Cu2TeSe (P-6m2), -3% biaxial strain in the (0001) plane by MACE-MPA-0 (machine-learned potential) (remark: doubtful: it relaxed to a cell whose proportions differ from the given one's by over 8%) -> min. optical phonon freq. at Γ (imag. as negative) 76.35 cm^-1
rhombohedral Al1 N4 Sc3 (R3̄m, No. 166), +0.75% equibiaxial strain in (101̄0) by GGA-PBE -> cell volume per atom 10.9 Å³ per atom
cubic C1 Hf4 N3 (Pm3̄m, No. 221) by GGA-PBEsol -> cell volume per atom 11.5 Å³ per atom
trigonal In1 Pd1 Sn2 (P3̄m1, No. 164), -1.2% equibiaxial strain in (101̄0) by GGA-PBEsol -> unit cell dimension c 5.357 Å, density 8.165 g/cc, average nearest-neighbor distance ⟨dNN⟩ 2.728 Å, minimum first-shell distance around Pd 2.679 Å, longest Pd–neighbour distance in the first coordination sphere 2.793 Å, strain along the (101̄0) plane normal 1.630 %